DFT results

Within DFT (PBEsol), TiWCo<sub>2</sub> [P4/mmm, No. 123] is found to have an electronic density of states near the Fermi level (within about 0.2 eV) of 1.002 states/eV per atom and an average Fermi velocity of 2.952 10⁵ m/s.